tetragonal Nb2MgBi2O9 (space group I4/mmm) by r2SCAN+rVV10 -> magnetic moment per atom 0.0 Bohr magnetons per atom
monoclinic Cu2SiTe3 (space group Cc) by HSE06 -> magnetic moment per atom 0.0 Bohr magnetons per atom
orthorhombic ScZnCsS3 (space group Cmcm) by r2SCAN+rVV10 -> magnetic moment per atom 0.0 Bohr magnetons per atom
orthorhombic CuRhLa (space group Imma) by r2SCAN -> magnetic moment per atom 0.0 Bohr magnetons per atom
Cu2S (space group P43212) by r2SCAN+rVV10 -> magnetic moment per atom 0.0 Bohr magnetons per atom
TiNi6Ga (space group P4/mmm) by r2SCAN (remark: the magnetic order is undecided) -> magnetic moment per atom 0.1 Bohr magnetons per atom
Tl3BSe2S (space group P21/m) by r2SCAN+rVV10 -> magnetic moment per atom 0.0 Bohr magnetons per atom
tetragonal Y4GeSe3 (space group I4/mmm) by r2SCAN -> magnetic moment per atom 0.0 Bohr magnetons per atom
tetragonal VTaO4 (space group I41md) by r2SCAN -> magnetic moment per atom 0.3 Bohr magnetons per atom
monoclinic Zn7Pt4Ca3 (space group C2/m) by r2SCAN -> magnetic moment per atom 0.0 Bohr magnetons per atom
tetragonal FeCu2I4 (space group I-42m) by r2SCAN+rVV10 -> magnetic moment per atom 0.0 Bohr magnetons per atom
monoclinic HfSc5N4 (space group C2/m) by r2SCAN -> magnetic moment per atom 0.0 Bohr magnetons per atom